At the HSE06 hybrid DFT level, double perovskite Ba$_{2}$YSbO$_{6}$ shows a formation energy per atom of -2.76 eV atom⁻¹.
According to r2SCAN meta-GGA, CuAl$_{2}$PN$_{4}$ (space group I-42m) has a formation energy per atom of -1.00 eV atom⁻¹.
At the r2SCAN+U level, Cs$_{7}$Na$_{5}$Ce$_{4}$F$_{24}$ (space group Cm) shows a formation energy per atom of -3.54 eV atom⁻¹.
According to r2SCAN meta-GGA, YRuP (space group P4/nmm) has a formation energy per atom of -1.10 eV atom⁻¹.